Computed values

Calculations on the reaction HfCp2Me2 → C12H15Hf* + H* (by C-H scission; HfCp2Me2 = bis(cyclopentadienyl)dimethylhafnium) on bare W(110) slab (1.13 nm² cell, gas at 10 Pa) with transition-state theory on rev-vdW-DF2//r2SCAN+rVV10 (remark: this method missed its lab check on sticking probabilities; a higher saddle may lie on the way; a lower path may exist; the adsorbed molecule has a nearly broken bond; with estimated vibrations) yield an Arrhenius activation energy of the reaction from the adsorbed state at 250 °C of 2.48 eV and a log10 of the rate constant from the adsorbed state in s⁻¹ at 250 °C of -10.5.
With transition-state theory on optB88-vdW//r2SCAN+rVV10, we obtain for the reaction [C4H7O]* + Ru(EtCp)(dmpd) → dmpd* + [C4H7O]Ru(EtCp)* (Ru(EtCp)(dmpd) = (2,4-dimethylpentadienyl)(ethylcyclopentadienyl)ruthenium) at a full inhibitor layer of butanal (bound by butanal → C4H7O* + ½ H2; 5.6 per nm²), less one molecule per cell, on clean TiN (100) facet (1.78 nm² cell, gas at 10 Pa) (remark: not checked against measurements; a structure isn't fully relaxed; from a constrained structure, not a true saddle; with estimated vibrations) an Arrhenius activation energy of the reaction from the adsorbed state at 250 °C of 4.81 eV, a log10 of the rate constant from the adsorbed state in s⁻¹ at 250 °C of -32.8 and a base-10 logarithm of the reactive sticking coefficient, 250 °C of -43.7.
With transition-state theory on rev-vdW-DF2//r2SCAN+rVV10, we obtain for the reaction N-H* + Hf(NMe2)4 → N-Hf(NMe2)3* + HNMe2 (Hf(NMe2)4 = tetrakis(dimethylamido)hafnium) at a full inhibitor layer of dichlorodimethylsilane (bound by SiMe2Cl2 + H* → SiC2H6Cl* + HCl; 2.6 per nm²), less one molecule per cell, on a-Si3N4 with 4.3 NH2/nm² and 4.3 NH/nm² (1.16 nm² cell, gas at 10 Pa) (remark: not checked against measurements; its edge-sharing tetrahedra may be unusually reactive; one patch of a glass that a learned potential made; the slab has a lower form; with estimated vibrations) an Arrhenius activation energy of the reaction from the adsorbed state at 250 °C of 1.01 eV, a log10 of the rate constant from the adsorbed state in s⁻¹ at 250 °C of -0.6, a base-10 logarithm of the reverse rate coefficient in s⁻¹ at 250 °C of 4.3 and a base-10 logarithm of the reactive sticking coefficient, 250 °C of -13.4.
With transition-state theory on r2SCAN+rVV10, we obtain for the reaction MoOCl4 → MoOCl3* + Cl* on bare Cu(111) (0.88 nm² cell, gas at 10 Pa) (remark: this method missed its lab check on sticking probabilities) an Arrhenius activation energy of the reaction from the adsorbed state at 250 °C of 0.26 eV, a log10 A (s⁻¹), reaction from the adsorbed state, 250 °C of 12.9, a log10 of the rate constant from the adsorbed state in s⁻¹ at 250 °C of 10.3, a base-10 logarithm of the reverse rate coefficient in s⁻¹ at 250 °C of 8.1 and a log10(r_fwd / s⁻¹) per site at 250 °C, reverse reaction neglected of 4.2.
With transition-state theory on optB88-vdW//r2SCAN+rVV10, we obtain for the reaction Ru(chd)(CO)3 → Ru(chd)(CO)3* (between the inhibitors; Ru(chd)(CO)3 = tricarbonyl(1,3-cyclohexadiene)ruthenium) at a full inhibitor layer of 3-hexyne (bound by hexyne → C6H9* + ½ H2; 3.2 per nm²), less one molecule per cell, on bare Ru(0001) (1.57 nm² cell, gas at 10 Pa) (remark: not checked against measurements; from a constrained structure, not a true saddle; the inhibitors move aside, over an unknown barrier; the top may be a constrained point on the way into the layer; with estimated vibrations) an Arrhenius activation energy of the reaction from the adsorbed state at 250 °C of 0.59 eV, a log10 of the rate constant from the adsorbed state in s⁻¹ at 250 °C of 4.9 and a base-10 logarithm of the reactive sticking coefficient, 250 °C of -7.4.
Calculations on the reaction O-H* + CoCp2 → O-Co(C5H5)* + CpH (CoCp2 = bis(cyclopentadienyl)cobalt) at a full inhibitor layer of bis(dimethylamino)dimethylsilane (bound by SiMe2(NMe2)2 + H* → SiC4H12N* + C2H7N; 0.7 per nm²) on methylated amorphous SiO2 (a model of SiOCH), with 2.8 Si-CH3 and 1.4 OH per nm² (1.45 nm² cell, gas at 10 Pa) with transition-state theory on HSE06-D3(BJ)//r2SCAN+rVV10 (remark: not checked against measurements; from a constrained structure, not a true saddle; one patch of a glass that a learned potential made; the slab may have a lower form; with estimated vibrations) yield an Arrhenius activation energy of the reaction from the adsorbed state at 250 °C of 1.77 eV, a log10 of the rate constant from the adsorbed state in s⁻¹ at 250 °C of -5.0, a base-10 logarithm of the reverse rate coefficient in s⁻¹ at 250 °C of 7.1 and a base-10 logarithm of the reactive sticking coefficient, 250 °C of -15.7.
With transition-state theory on rev-vdW-DF2//r2SCAN+rVV10, we obtain for the reaction Mo(cht)(CO)3 → Mo(cht)(CO)2* + CO (Mo(cht)(CO)3 = tricarbonyl(cycloheptatriene)molybdenum) at a full inhibitor layer of acetylacetone (enol) (bound by Hacac + OH* → C5H7O2* + H2O; 3.6 per nm²), less one molecule per cell, on a-Al2O3 with an OH site density of 7.2 sites/nm² (1.11 nm² cell, gas at 10 Pa) (remark: not checked against measurements; a lower path may exist; an unconfirmed saddle; one patch of a glass that a learned potential made; the slab has a lower form; with estimated vibrations) an Arrhenius activation energy of the reaction from the adsorbed state at 250 °C of 2.99 eV, a log10 of the rate constant from the adsorbed state in s⁻¹ at 250 °C of -17.0, a base-10 logarithm of the reverse rate coefficient in s⁻¹ at 250 °C of 10.3 and a base-10 logarithm of the reactive sticking coefficient, 250 °C of -30.1.
With transition-state theory on r2SCAN+rVV10, we obtain for the reaction Ru(tmm)(CO)3 → C7H5O3Ru* + H* (by C-H scission; Ru(tmm)(CO)3 = tricarbonyl(trimethylenemethane)ruthenium) at a full inhibitor layer of butanethiol (bound by BuSH → C4H9S* + ½ H2; 5.9 per nm²), less one molecule per cell, on bare Mo(110) slab (1.54 nm² cell, gas at 10 Pa) (remark: not checked against measurements; an unconfirmed saddle; with estimated vibrations) an Arrhenius activation energy of the reaction from the adsorbed state at 250 °C of 0.52 eV, a log10 A (s⁻¹), reaction from the adsorbed state, 250 °C of 10.6, a log10 of the rate constant from the adsorbed state in s⁻¹ at 250 °C of 5.7, a base-10 logarithm of the reverse rate coefficient in s⁻¹ at 250 °C of 5.1 and a base-10 logarithm of the reactive sticking coefficient, 250 °C of -9.7.
Calculations on the reaction O-H* + HfCl4 → O-HfCl3* + HCl at a full inhibitor layer of trimethoxy(propyl)silane (bound by Si(nPr)(OMe)3 + H* → SiC5H13O2* + CH4O; 2.5 per nm²), less one molecule per cell, on a-HfO2 with an OH site density of 6.7 sites/nm² (1.19 nm² cell, gas at 10 Pa) with transition-state theory on rev-vdW-DF2//r2SCAN+rVV10 (remark: not checked against measurements; one patch of a glass that a learned potential made; with estimated vibrations) yield an Arrhenius activation energy of the reaction from the adsorbed state at 250 °C of 0.73 eV, a log10 of the rate constant from the adsorbed state in s⁻¹ at 250 °C of 6.0, a base-10 logarithm of the reverse rate coefficient in s⁻¹ at 250 °C of 7.4, an Arrhenius desorption energy E_des of the gaseous product, T = 250 °C of 0.31 eV, a log10 of the desorption rate constant of the gaseous product in s⁻¹ at 250 °C of 11.3 and a base-10 logarithm of the reactive sticking coefficient, 250 °C of 0.0.